DFT results

compound, symmetry, system, functional, remark, calculated max. energy gap near E_F [eV], calculated ε(lowest unoccupied) − ε(highest occupied) [eV], observed
Al6BAs7, "R3m, #160", -, RS-DDH, -, 1.009, 1.009, -
CsRbTeSe, P3m1, "Sb substituting for Te, 1 in 9", HSE06, "doubtful: the k-points may have missed a band edge, or a crossing of bands", 0.907, 0.907, -
TiSn3S7Se, "R3m, #160", -, HSE06, -, 1.218, 1.218, -
Sn3Ge3Si10, "Cm, #8", -, HSE06, -, 0.550, 0.550, -
W4STe7, "Cm, #8", "Bi_Te defect (site 2 of 7), substitution level 1/14", LDA, -, 0.474, 0.000, -
intermetallic K2CdSn, "Cmcm, #63", -, HSE06, -, 0.297, 0.297, -
LiBaAs, P-6m2, "Sr substituting for Ba, 1 in 8", evGW@r2SCAN, -, 1.383, 1.383, -
galena (lead monosulfide), "Fm-3m, #225", -, HSE06, -, 0.907, 0.907, band gap 0.4 eV (galena)